Calculated properties

Formula; System; Theory; Remark; Result
HfO2 in the polar orthorhombic Pca2_1 phase; (101) epitaxial film, -2% biaxial strain, polarization reversal of 32 formula units along the lowest path found without constraints; HSE06 on r2SCAN+rVV10 geometries; the saddle is unconfirmed; calculated band gap (at the transition state) 6.35 eV
wz-Al0.67Sc0.33N alloyed with As at an anion fraction of 4.17%; fully relaxed, single Al32Sc16N46As2 SQS; DFT-HSE06; this method missed its lab check; calculated band gap (counting any defect levels) 3.19 eV
tetragonal (P42/nmc) Hf0.5Zr0.5O2 with La on 3.12% of the cation sites, Sc on 3.12% of the cation sites and compensating vacancies on 1.56% of the O sites; stress-free, one quasi-random Hf15Zr15LaScO63 cell; HSE06 on r2SCAN+rVV10 geometries; "not checked against measurements; the tetragonal cell is distorted, and is tetragonal only on average"; calculated band gap (counting any defect levels) 5.74 eV
180° domain wall on the (11-20) plane in wurtzite CuI; inversion domain boundary running along the armchair direction; r2SCAN+rVV10; "not checked against measurements; small changes of the gap are unreliable"; "calculated band gap (of a single domain, on the supercell's k-mesh) 1.73 eV; calculated band gap (with the walls, on the supercell's k-mesh) 1.69 eV; valence band edge relative to a single domain's -0.05 eV; conduction band edge relative to a single domain's -0.09 eV"
gadolinium-doped Hf0.5Zr0.5O2 in the polar Pca2_1 phase, Gd on 6.25% of cation sites with compensating V_O on 1.56% of O sites; (111) film, in-plane biaxial strain 0%, a single quasi-random Hf15Zr15Gd2O63 configuration; DFT-r2SCAN; "not checked against measurements; 4f levels left out"; calculated band gap (counting any defect levels) 3.84 eV
t-phase Hf0.5Zr0.5O2 (P42/nmc) with 12.5% Ga (cation-site basis) and 3.12% compensating O vacancies (O-site basis); film constrained in plane to the (111) net of the polar phase, biaxially strained by +2%, own lowest-energy orientation, alloy modeled by one Hf14Zr14Ga4O62 SQS; HSE06 on r2SCAN+rVV10 geometries; "not checked against measurements; the tetragonal cell is distorted, and is tetragonal only on average"; calculated band gap (counting any defect levels) 5.58 eV
superlattice built from repeated rutile TiO2/ZrO2 (110) bilayers; unstressed stack of alternating 1- and 1-cation-plane slabs, Pc; DD-PBE0 on r2SCAN+rVV10 geometries; not checked against measurements; calculated band gap 3.95 eV
zb-GaN:Zn,Ta with Zn on 8.33% and Ta on 4.17% of cation sites; fully relaxed, single Ga42Zn4Ta2N48 SQS; HSE06 on r2SCAN+rVV10 geometries; this method missed its lab check; calculated band gap (counting any defect levels) 2.19 eV
Hf0.5Zr0.5O2 (T phase, P42/nmc symmetry); film constrained in plane to the (101) net of the polar phase, biaxially strained by -3%, own lowest-energy orientation, alloy modeled by one Hf16Zr16O64 SQS; DFT (LDA); not checked against measurements; calculated band gap 4.13 eV
AlN in the flat-layer P6_3/mmc-type hexagonal structure (planarity imposed), 25% of cation sites occupied by In; fully relaxed, single Al36In12N48 SQS; HSE06 on r2SCAN+rVV10 geometries; this method missed its lab check; calculated band gap (counting any defect levels) 3.02 eV
Ga/Ta co-substituted Pca2₁ Hf0.5Zr0.5O2 (Ga on 6.25% of cation sites, Ta on 6.25% of cation sites); fully relaxed, single Hf14Zr14Ga2Ta2O64 SQS; HSE06 on r2SCAN+rVV10 geometries; not checked against measurements; calculated band gap (counting any defect levels) 5.38 eV
wurtzite AlN with Zn on 33.3% of the cation sites and Ta on 16.7% of the cation sites; stress-free, one quasi-random Al24Zn16Ta8N48 cell; r2SCAN+rVV10; the same calculation in HSE06 missed its lab check; calculated band gap (counting any defect levels) 1.43 eV
Sc-doped antipolar orthorhombic Pbca Hf0.5Zr0.5O2 with 12.5% Sc on the cation sites and 3.12% charge-compensating O vacancies on the O sites; fully relaxed, single Hf14Zr14Sc4O62 SQS; DFT-r2SCAN; not checked against measurements; calculated band gap (counting any defect levels) 4.17 eV
monolayer WSe2 sandwiched between two MoSe2 monolayers in AbA BcB AbA registry; atomic planes listed from the bottom, A/B/C for anions, layers strained to share one in-plane unit cell; rev-vdW-DF2 with spin-orbit coupling; not checked against measurements; calculated band gap 0.91 eV
tetragonal (P42/nmc) Hf0.5Zr0.5O2 with Mg on 6.25% of the cation sites and compensating vacancies on 3.12% of the O sites; clamped to the polar phase's (001) plane at +2% biaxial strain, in its own lowest orientation, one quasi-random Hf15Zr15Mg2O62 cell; HSE06 on r2SCAN+rVV10 geometries; "not checked against measurements; the tetragonal cell is distorted, and is tetragonal only on average"; calculated band gap (counting any defect levels) 5.75 eV
superlattice built from repeated rutile TiO2/SiO2 (100) bilayers; 1/3 cation-plane stacking, zero stress, P2/m symmetry; DD-PBE0 on r2SCAN+rVV10 geometries; not checked against measurements; calculated band gap 3.25 eV
zinc blende GaN with Er on 4.17% of the cation sites; stress-free, one quasi-random Ga46Er2N48 cell; DFT-PBEsol; "the same calculation in HSE06 missed its lab check; 4f levels left out"; calculated band gap (counting any defect levels) 1.76 eV
wurtzite-structure AlN with 6.25% cation-site occupancy by hafnium and 2.08% charge-compensating metal-site vacancies; (0001) film, in-plane biaxial strain +3%, a single quasi-random Al44Hf3N48 configuration; HSE06 on r2SCAN+rVV10 geometries; this method missed its lab check; calculated band gap (counting any defect levels) 3.78 eV
AlN in the flat-layer P6_3/mmc-type hexagonal structure (planarity imposed), 16.7% of cation sites occupied by Er; fully relaxed, single Al40Er8N48 SQS; HSE06 on r2SCAN+rVV10 geometries; "this method missed its lab check; 4f levels left out"; calculated band gap (counting any defect levels) 3.34 eV
Ca:ZrO2, monoclinic P21/c, with Ca on 3.12% of cation sites, compensating V_O on 1.56% and uncompensated V_O on 3.12% of O sites; fully relaxed, single Zr31CaO61 SQS; r2SCAN+rVV10; "not checked against measurements; only r2SCAN+rVV10 found the lowest electronic state"; calculated band gap (counting any defect levels) 0.75 eV
perovskite SrSnO3; (001) film at -3% biaxial strain, space group I4/mcm; DD-PBE0 on r2SCAN+rVV10 geometries; not checked against measurements; calculated band gap 4.54 eV
baddeleyite-type (P21/c) HfO2 with 6.25% W substitution and 3.12% charge-compensating vacancies, both as a share of cation sites; fully relaxed, single Hf29W2O64 SQS; DFT (LDA); not checked against measurements; calculated band gap (counting any defect levels) 2.39 eV
iron-doped HfO2 in the polar Pca2_1 phase, Fe on 18.8% of cation sites with compensating V_O on 4.69% of O sites; fully relaxed, single Hf26Fe6O61 SQS; DFT-HSE06; not checked against measurements; calculated band gap (counting any defect levels) 3.42 eV
monoclinic P21/c HfO2 doped with 6.25% Ce on the cation sites; film constrained in plane to the (111) net of the polar phase, biaxially strained by +3%, own lowest-energy orientation, alloy modeled by one Hf30Ce2O64 SQS; HSE06 on r2SCAN+rVV10 geometries; not checked against measurements; calculated band gap (counting any defect levels) 4.18 eV